At the r2SCAN level, Ga2Ni21B6 in #225 shows a shear modulus of 91.5 GPa, a Young's modulus of 244 GPa, a Poisson ratio of 0.33, a density of 8.55 g/cm³, a hydrostatic bulk modulus of 241 GPa and a universal anisotropy index of 0.02. At the r2SCAN level, CeLi2Rb2O4 in #12 shows a shear modulus of 27.5 GPa, a Young's modulus of 71.7 GPa, a Poisson ratio of 0.30, a density of 4.70 g/cm³, a hydrostatic bulk modulus of 58.3 GPa and a universal anisotropy index of 5.0. At the r2SCAN level, NiUS3 in Pnma shows a shear modulus of 37.8 GPa, a Young's modulus of 97.8 GPa, a Poisson ratio of 0.29, a density of 7.00 g/cm³, a hydrostatic bulk modulus of 72.1 GPa and a universal anisotropy index of 0.86. At the r2SCAN level, Ni4Zr3Ge4 in #71 shows a shear modulus of 96.5 GPa, a Young's modulus of 243 GPa, a Poisson ratio of 0.26, a density of 8.06 g/cm³, a hydrostatic bulk modulus of 166 GPa and a universal anisotropy index of 0.09. At the r2SCAN level, Al4Ag2La3 in #12 shows a shear modulus of 38.0 GPa, a Young's modulus of 94.8 GPa, a Poisson ratio of 0.25, a density of 5.59 g/cm³, a hydrostatic bulk modulus of 60.4 GPa and a universal anisotropy index of 0.43. At the r2SCAN level, RuAlBa2O6 in #225 shows a shear modulus of 104 GPa, a Young's modulus of 260 GPa, a Poisson ratio of 0.25, a density of 6.73 g/cm³, a hydrostatic bulk modulus of 175 GPa and a universal anisotropy index of 0.50. At the r2SCAN level, PtNi7As2 in #139 shows a shear modulus of 54.4 GPa, a Young's modulus of 149 GPa, a Poisson ratio of 0.37, a density of 9.95 g/cm³, a hydrostatic bulk modulus of 186 GPa and a universal anisotropy index of 1.5. According to r2SCAN, UVSe3 in Pnma has a shear modulus of 36.5 GPa, a Young's modulus of 94.1 GPa, a Poisson ratio of 0.29, a density of 7.72 g/cm³, a hydrostatic bulk modulus of 71.8 GPa and a universal anisotropy index of 0.72.